Computed values

r2SCAN on r2SCAN+rVV10 geometries predicts that the reaction Si-O + H2S → Si-SH + H-O of one molecule with one Si-O bond in amorphous Si2N2O (mean over 3 typical bonds) (remark: barely checked against measurements; a learned potential made the glass; probably about 0.2 eV too low, to judge by coupled cluster on molecules; at some sites the attacked bond doesn't fully break; at some sites a higher saddle may lie on the way) has a ΔE‡ (relative to the separated gas molecule and glass) of 4.02 eV.
rev-vdW-DF2 on r2SCAN+rVV10 geometries gives the reaction P=O + H2 → P(H)-OH of one molecule with one P=O bond in P-doped silica glass (PSG, atomic P/Si = 1/8, Si$_{32}$P$_4$O$_{74}$ supercell) (one typical site, bond length 1.45 Å, first shell of attacked P: O at 1.45, 1.57, 1.58, 1.58 Å, first shell of double-bonded O: 1 P) (remark: barely checked against measurements; the glass is a bond-switching model; probably about 0.2 eV too low, to judge by coupled cluster on molecules) a ΔE‡ (relative to the separated gas molecule and glass) of 2.10 eV and an activation energy E$_a$ from the lowest-energy pre-reaction state at the bond of 2.20 eV.
r2SCAN+rVV10 predicts that the etch step (*N)2SnF2 + HF(g) + H2O(g) → (*N)SnF3···*NH + H2O(g) (HF adding across the Sn-N back bond, with H2O as the proton's relay; once the site has reacted with 1 HF; Sn in place of the reacting Si atom; the site also has a dative bond to *NH2) on (0001)-oriented β-Si$_3$N$_4$ covered by NH$_2$ and NH species at respective areal densities of 6.0 and 6.0 per nm² (A$_{cell}$ = 1.50 nm²) (remark: this method missed its lab check on barriers) has a transition-state energy relative to the separated reactants of -0.92 eV, a reverse activation barrier with respect to the adsorbed final state of 0.72 eV and a maximum energy increase from any state to any later state along the reaction path, counting desorption of 0.68 eV.
PBE0-D3(BJ) on r2SCAN+rVV10 geometries gives the reaction C=C + HBr → C(Br)-CH of one molecule with one C=C bond in a-C:H with 36 at.% H (modeled as C$_{96}$H$_{54}$) (on average for 3 bonds taken as representative) (remark: barely checked against measurements; the glass is a bond-switching model; probably about 0.2 eV too low, to judge by coupled cluster on molecules; many such bonds gave no path) a ΔE‡ (relative to the separated gas molecule and glass) of 1.72 eV.
rev-vdW-DF2//r2SCAN+rVV10 gives the reaction SiH3(g) + H* → SiH4(g) (abstraction by a radical) at a surface Si atom that is rebonded to a step on H-covered Si(001)-2×1 with rebonded SB steps (4.73 nm² cell) (remark: r2SCAN+rVV10 missed its lab check on barriers; a barrierless path may exist) a transition-state energy relative to the separated reactants of -0.19 eV and an E$_b$,rev referenced to the adsorbed products of 0.58 eV.
rev-vdW-DF2 on r2SCAN+rVV10 geometries gives the reaction Si-CH3 + CH3OH → Si-OCH3 + CH4 of one molecule with one Si-CH3 bond in hydrogenated amorphous SiC with 42 atomic percent hydrogen (simulated as Si$_{40}$C$_{44}$H$_{60}$) (reacting bond Si–C, d = 1.87 Å, one site picked for a low TS, attacked Si: 1 H, 3 C neighbours, leaving C: 3 H, 1 Si neighbours at 107°, 112°, 114° to the bond) (remark: barely checked against measurements; the glass is a bond-switching model; probably about 0.2 eV too low, to judge by coupled cluster on molecules) a ΔE‡ (relative to the separated gas molecule and glass) of 1.65 eV and an activation energy E$_a$ from the lowest-energy pre-reaction state at the bond of 1.65 eV.
PBE0-D3(BJ) on r2SCAN+rVV10 geometries gives the reaction Ca-O + NH3 → Ca-NH2 + H-O of one molecule with one Ca-O bond in CaMgSi$_2$O$_6$ in non-crystalline form (one 2.44 Å bond taken as typical, Ca (attacked, 5 O neighbours) and O (leaving, 1 Si, 1 Mg and 2 Ca neighbours at 90°, 95° and 123° to the bond)) (remark: barely checked against measurements; a learned potential made the glass; other bonds change too; probably about 0.2 eV too low, to judge by coupled cluster on molecules; the search is unsure in glasses with a metal; a higher saddle may lie on the way) a ΔE‡ (relative to the separated gas molecule and glass) of 2.17 eV and an activation energy E$_a$ from the lowest-energy pre-reaction state at the bond of 1.89 eV.
PBE0-D3(BJ) on r2SCAN+rVV10 geometries predicts that the reaction Si-CH3 + HBr → Si-Br + CH4 of one molecule with one Si-CH3 bond in OSG (SiCOH) with one methyl group per three Si atoms (modeled as Si$_{30}$C$_{10}$O$_{55}$H$_{30}$) (at one 1.84 Å Si–C linkage selected for a low-energy saddle point, target Si bonded to 3 O and 1 C, leaving C to 3 H and 1 Si, with Si–C–X angles of 111°, 111° and 111°) (remark: barely checked against measurements; the glass is a bond-switching model; probably about 0.2 eV too low, to judge by coupled cluster on molecules) has a ΔE‡ (relative to the separated gas molecule and glass) of 1.37 eV and an activation energy E$_a$ from the lowest-energy pre-reaction state at the bond of 1.78 eV.
r2SCAN+rVV10 predicts that the reaction Si-C + CH3OH → Si-OCH3 + H-C of one molecule with one Si-C bond in amorphous SiOC (9 at.% C, no H, modeled as Si$_{42}$C$_{10}$O$_{64}$) (at one 2.05 Å Si–C bond selected for a low transition-state energy, attacked Si coordinated by 2 O and 2 C, leaving C by 4 Si at 100°, 101° and 113° to that bond) (remark: barely checked against measurements; the glass is a bond-switching model; probably about 0.2 eV too low, to judge by coupled cluster on molecules) has a ΔE‡ (relative to the separated gas molecule and glass) of 0.18 eV and an activation energy E$_a$ from the lowest-energy pre-reaction state at the bond of 0.73 eV.
PBE0-D3(BJ) on r2SCAN+rVV10 geometries gives the reaction Si-C + H2 → Si-H + H-C of one molecule with one Si-C bond in amorphous SiCN:H with a hydrogen content of 21 at.% (simulation cell Si$_{46}$N$_{32}$C$_{26}$H$_{28}$) (one scissile bond (1.9 Å) chosen for a low-lying product state, attacked Si centre bound to 2 N and 2 C, leaving-group C bound to 3 Si at 110° and 117° to the scissile bond) (remark: barely checked against measurements; the glass is a bond-switching model; other bonds change too; this glass's gap and easiest reactions may be those of defects; probably about 0.2 eV too low, to judge by coupled cluster on molecules) a ΔE‡ (relative to the separated gas molecule and glass) of 2.19 eV and an activation energy E$_a$ from the lowest-energy pre-reaction state at the bond of 1.54 eV.
rev-vdW-DF2 on r2SCAN+rVV10 geometries predicts that the reaction S-S + HBr → S-Br + H-S of one molecule with one S-S bond in amorphous GeS2 (mean over 3 typical bonds) (remark: barely checked against measurements; a learned potential made the glass; probably about 0.2 eV too low, to judge by coupled cluster on molecules; many such bonds gave no path; at some sites a higher saddle may lie on the way) has a ΔE‡ (relative to the separated gas molecule and glass) of 1.00 eV and an activation energy E$_a$ from the lowest-energy pre-reaction state at the bond of 1.35 eV.
r2SCAN+rVV10 predicts that the ligand transfer F* + Al(CH3)3 → CH3* + AlF(CH3)2, which hands CH3 to a top Y atom (originally bonded to 3 O and 3 F) on surface-fluorinated bixbyite Y$_2$O$_3$(111) (F coverage: 3.1 atoms/nm²) (1.94 nm² slab cell) (remark: this method missed its lab check on barriers; a higher saddle may lie on the way; a lower path may exist; the barrier may be largely the molecule's release from another site; the saddle may be that of another motion) has a transition-state energy relative to the separated reactants of 0.31 eV.